First-principles data

[r2SCAN meta-GGA] monoclinic InAg2Sr2 (#15): shear modulus G = 16 GPa, modulus of elasticity = 43 GPa
[r2SCAN meta-GGA] trigonal Mg2CaF6 (#162): shear modulus G = 40 GPa, modulus of elasticity = 103 GPa
[r2SCAN meta-GGA] double perovskite Ba2ScTaO6 (Fm-3m): shear modulus G = 103 GPa, modulus of elasticity = 255 GPa
[r2SCAN meta-GGA] Ni3Sn-type Al3La (#194): shear modulus G = 43 GPa, modulus of elasticity = 105 GPa
[r2SCAN meta-GGA] orthorhombic Sn6Au4K (#70): shear modulus G = 24 GPa, modulus of elasticity = 65 GPa
[r2SCAN meta-GGA] tetragonal GeSiSe4 (#82): shear modulus G = 15 GPa, modulus of elasticity = 37 GPa
[r2SCAN meta-GGA] orthorhombic Zn2HgS3 (#43): shear modulus G = 27 GPa, modulus of elasticity = 72 GPa
[r2SCAN+rVV10] GdHCl2 (P21/m): shear modulus G = 15 GPa, modulus of elasticity = 37 GPa
[r2SCAN meta-GGA] tetragonal Au4Mn (#87): shear modulus G = 32 GPa, modulus of elasticity = 90 GPa
[r2SCAN+U] triclinic Sr12Co6Si11O42C (#1): shear modulus G = 40 GPa, modulus of elasticity = 105 GPa
[r2SCAN meta-GGA] olivine-type MgCaGeO4: shear modulus G = 55 GPa, modulus of elasticity = 139 GPa
[r2SCAN meta-GGA] triclinic TeSe (#1): shear modulus G = 9 GPa, modulus of elasticity = 23 GPa